DFT results

defect chalcopyrite Al2CdSe4 was studied in r²SCAN, where its formation energy equals -0.97 eV/atom. Within r²SCAN, LaOS (Cmce, orthorhombic) is found to have a formation energy of -2.90 eV/atom. Within rev-vdW-DF2, PtPb6I14 (P-1, triclinic) is found to have a formation energy of -0.52 eV/atom. Tl8Si3Te3Se7 (P-1) was studied in r2SCAN+rVV10, where its formation energy equals -0.42 eV/atom. NiBiBa2O6 (Fm-3m, cubic) was studied in r2SCAN+U, where its formation energy equals -1.91 eV/atom. GaInBaTe4 (P4/nbm, tetragonal) was studied in r2SCAN+rVV10, where its formation energy equals -0.93 eV/atom. Within r2SCAN+rVV10, Sn2CsBr5 (I4/mcm, tetragonal) is found to have a formation energy of -1.18 eV/atom. Within r²SCAN, Pt3P2 (P6/mmm, hexagonal) is found to have a formation energy of -0.13 eV/atom. Within GGA-PBE, B2 LiMg (Pm-3m) is found to have a formation energy of -0.06 eV/atom. SnHf2Sb3 (P-4m2, tetragonal) was studied in r2SCAN+rVV10, where its formation energy equals -0.44 eV/atom. CaLu3O2N2 (R-3m) was studied in GGA-PBE, where its formation energy equals -2.35 eV/atom. Within r²SCAN, AlCoCaO4 (P21/m, monoclinic) is found to have a formation energy of -2.63 eV/atom.